Computed values

CrNbZn4 (F-43m) was studied in PET-OMat-S (machine-learned potential), where its Voigt–Reuss–Hill shear modulus equals 71.55 GPa, its E$_{Hill}$ equals 173.6 GPa, its c$_{11}$ equals 200.6 GPa, its c$_{12}$ equals 50.86 GPa, its c$_{44}$ equals 69.41 GPa and its Poisson's ratio ν$_H$ in the Hill approximation equals 0.213.
Within r2SCAN meta-GGA, Sc2PdAl4Ge2 (I4/mmm) is found to have a density of states N(E) averaged over approximately E$_F$ ± 0.2 eV of 0.335 states/eV per atom.
Ge1 Mn1 Sc1 (#139) was studied in DFT (PBEsol), where its compression modulus equals 115 GPa.
C7 Ge8 Si1 (#156) was studied in r²SCAN+rVV10, where its formation energy per atom equals 0.79 eV atom⁻¹.